Computed values

* TiWO3 (space group C2/m): DFT-HSE06 calculated VBM–CBM gap 0.0 eV
* Mo₄Pt₃Ag (space group Cmm2, #35), Nᵢ (q = 0), 32-atom host supercell: DFT-PBEsol mean density of states in a window of roughly ±0.4 eV centred on EF 0.647 states/eV per atom